DFT results

At the SevenNet-l3i5 (machine-learned potential) level, Au2CuAl (space group I-4m2) shows a cell volume per atom of 16 Å^3/atom.